DFT results

Task: estimate the PBE+D3(BJ) result for Mo2WVS8 (Pmm2).
Answer: density of states within about 0.4 eV of the Fermi energy 0.243 states/eV per atom and mixing enthalpy with respect to Pmm2 W3VS8 and Pmm2 Mo3VS8 -0.427 meV/atom

Q: What does DFT-PBEsol give for Mg2WB6 (P6/mmm)?
A: The density of states within about 0.4 eV of the Fermi energy is 0.235 states/eV per atom.

Q: What does DFT-PBEsol give for Hf2Ti2AuZn (Cm)?
A: The density of states within about 0.4 eV of the Fermi energy is 0.711 states/eV per atom and the mixing enthalpy with respect to C2/m Hf4AuZn and C2/m Ti4AuZn is 10.03 meV/atom.

Q: What does rSCAN give for Hf4C3N (R-3m)?
A: The density of states within about 0.4 eV of the Fermi energy is 0.129 states/eV per atom.

Q: What does DFT (LDA) give for B2NAs (P3m1)?
A: The density of states within about 0.4 eV of the Fermi energy is 0.062 states/eV per atom and the max. Γ phonon freq. (computed cell) is 959.9 cm⁻¹.

Q: What does DFT-PBEsol give for TiCo (Pm-3m)?
A: The density of states within about 0.4 eV of the Fermi energy is 1.073 states/eV per atom, the spin polarization near EF is 14.04 % and the maximum site-projected spin moment is 0.676 μB.

Q: What does rev-vdW-DF2 give for a Ta-on-Y substitution in YB2C2 (P4/mbm) (on 1 of 8 sublattice sites)?
A: The density of states within about 0.4 eV of the Fermi energy is 0.159 states/eV per atom.

Task: estimate the DFT-PBEsol result for CoNiSn4 (P4/mmm).
Answer: density of states within about 0.4 eV of the Fermi energy 0.418 states/eV per atom

Q: What does DFT-PBE give for a neutral vacant La site in LaNi2P2 (I4/mmm) (25-atom simulation cell)?
A: The density of states within about 0.4 eV of the Fermi energy is 0.577 states/eV per atom.

Task: estimate the LAK result for a N-on-C substitution (next to 6 Nb) in Nb2TiC3 (P-3m1) (doped with 16.7% nitrogen).
Answer: density of states within about 0.4 eV of the Fermi energy 0.370 states/eV per atom

Task: estimate the DFT (LDA) result for a neutral vacant Se site (site 1 of 4) in TaMoSe4 (Cm) (36-atom simulation cell).
Answer: density of states within about 0.4 eV of the Fermi energy 0.453 states/eV per atom

Q: What does DFT (LDA) give for TaNbW2Si8 (P-1)?
A: The density of states within about 0.4 eV of the Fermi energy is 0.244 states/eV per atom.